First-principles data

- orthorhombic Ta2SbO7 (Pna21): r²SCAN+rVV10 theoretical smallest valence-to-conduction band separation at the same k-point 2.29 eV
- Ag3Fe3Al2O3F12 (R32): HSE06 hybrid DFT theoretical smallest valence-to-conduction band separation at the same k-point 2.88 eV
- monoclinic Cu3HfO5 (P21): r2SCAN meta-GGA theoretical smallest valence-to-conduction band separation at the same k-point 0.64 eV
- monoclinic AlSi3N5 (P21/c): r2SCAN meta-GGA theoretical smallest valence-to-conduction band separation at the same k-point 5.02 eV
- orthorhombic BiScSnO5 (P212121): r²SCAN+rVV10 theoretical smallest valence-to-conduction band separation at the same k-point 3.86 eV
- monoclinic BaTiP2 (C2/c): r2SCAN meta-GGA theoretical smallest valence-to-conduction band separation at the same k-point 0.49 eV
- Ag3NiNbO5 (P-1): r²SCAN+U theoretical smallest valence-to-conduction band separation at the same k-point 1.49 eV
- cubic MgZr2O2N2 (F-43m): HSE06 hybrid DFT theoretical smallest valence-to-conduction band separation at the same k-point 3.46 eV
- orthorhombic PtSiO4 (Cmcm): r2SCAN meta-GGA theoretical smallest valence-to-conduction band separation at the same k-point 0.85 eV
- cubic Sr2AuSb (Fm-3m): HSE06 hybrid DFT theoretical smallest valence-to-conduction band separation at the same k-point 0.98 eV
- orthorhombic Mg4InPSe4 (Pmc21): r²SCAN+rVV10 theoretical smallest valence-to-conduction band separation at the same k-point 1.82 eV
- orthorhombic SnRu2Se4 (Aea2), treated as non-magnetic: r²SCAN+rVV10 theoretical smallest valence-to-conduction band separation at the same k-point 0.37 eV